Simulation summary

## bare (001) face of GaAs with the β-type centered (4×4) reconstruction, reaction AsH3(g) → AsH2* + H* (dissociative adsorption) at the two atoms of one dimer (bare As and bare As), middle dimer of the dimer group, 1.28 nm² slab cell
rev-vdW-DF2//r²SCAN+rVV10 results
remark: r2SCAN+rVV10 missed its lab check on barriers; other bonds change too
reverse barrier height E_b,rev: 0.41 eV

## hydrogen-covered Si₀.₂₅Ge₀.₇₅ (001) surface with 2×1 periodicity, apart from the reaction site, reaction Ge2H6(g) → GeH3* + GeH3* (dissociative adsorption) at the two atoms of one dimer (bare Si and bare Si), slab model with a 2.51 nm² lateral cell
rev-vdW-DF2//r²SCAN+rVV10 results
remark: r2SCAN+rVV10 missed its lab check on barriers; a lower path may exist; one random arrangement of the alloy; other bonds change too; the product isn't quite the equation's
reverse barrier height E_b,rev: 1.34 eV

## Ge_db (back-bonded to three O) near the interface of a nitrided GeO₂ film on a Ge(001) substrate, 5.1 Å into the amorphous GeO2 from interface 1, total charge 0, reaction: Ge• + H2 → Ge-H + H
RPBE results
remark: one path at one site in one model; the end was held apart, and is no minimum; a doubtful saddle; no saddle lies above both ends; not checked against measurements
back-reaction barrier, E_b,rev: 0.00 eV

## SiO₂(101) surface in the α-cristobalite phase with a silanol number of 4.9 OH/nm² (single silanols), etch step (*O)SnF3 + HF(g) + H2O(g) → *OH + H2O(g) + SnF4(g) (HF breaking the last Sn-O back bond, with H2O as the proton's relay; once the site has reacted with 2 HF; Sn in place of the reacting Si atom; the site also has a dative bond to *OH), simulation box with 1.63 nm² in-plane area
RPBE//r²SCAN+rVV10 results
remark: r2SCAN+rVV10 missed its lab check on barriers; a barrierless path may exist; a higher saddle may lie on the way; other bonds change too; the saddle covers only a later part of the step; the saddle covers only part of the step
energy barrier for the back reaction from the adsorbed product complex: 0.55 eV